First-principles data

Crystal  Symmetry  Case  Theory  Remark  Result
monoclinic InGaZnO4  P2/m  (Sn_In + Li_Zn) complex, cation-ordered structure, lowest-energy configuration for each charge state  hybrid DFT (HSE06)  the pair may not be bound; the supercell may bias an open shell's anisotropy; not checked against measurements  CTL (+1/0) referenced to the valence band edge, cell volume changed hydrostatically by -1.5% 0.182 eV; CTL (+1/0) referenced to the valence band edge, cell volume changed hydrostatically by +1.5% 0.292 eV; (+1/0) charge transition level above the VBM at +2% biaxial strain in the (001) plane 0.190 eV; Fermi level above EV at which the stable charge state changes between +1 and 0, at -1% strain under uniaxial stress along [100] 0.242 eV; Fermi level above EV at which the stable charge state changes between +1 and 0, at +1% strain under uniaxial stress along [100] 0.234 eV
4H-SiC  P63mc  Pd on Si's site, in its lowest form at each charge  hybrid DFT (HSE06)  not checked against measurements  CTL (0/-1) referenced to the valence band edge, cell volume changed hydrostatically by -1.5% 1.585 eV; CTL (0/-1) referenced to the valence band edge, cell volume changed hydrostatically by +1.5% 1.538 eV; (0/-1) charge transition level above the VBM at -2% biaxial strain in the (001) plane 1.600 eV; (0/-1) charge transition level above the VBM at +2% biaxial strain in the (001) plane 1.351 eV; Fermi level above EV at which the stable charge state changes between 0 and -1, for the lowest-energy defect orientation at -1% strain under uniaxial stress along [100] 1.563 eV; Fermi level above EV at which the stable charge state changes between 0 and -1, for the lowest-energy defect orientation at +1% strain under uniaxial stress along [100] 1.547 eV
baddeleyite-type HfO2  -  (V_O + V_O) complex, most favourable atomic arrangement for each defect charge  hybrid DFT (HSE06)  the supercell may bias an open shell's anisotropy; its two charges lie on unlike sites or axes; not checked against measurements  CTL (0/-1) referenced to the valence band edge, cell volume changed hydrostatically by -1.5% 4.923 eV; CTL (0/-1) referenced to the valence band edge, cell volume changed hydrostatically by +1.5% 4.923 eV; (0/-1) charge transition level above the VBM at -2% biaxial strain in the (001) plane 5.019 eV; (0/-1) charge transition level above the VBM at +2% biaxial strain in the (001) plane 4.895 eV; Fermi level above EV at which the stable charge state changes between 0 and -1, at -1% strain under uniaxial stress along [100] 4.972 eV; Fermi level above EV at which the stable charge state changes between 0 and -1, at +1% strain under uniaxial stress along [100] 4.856 eV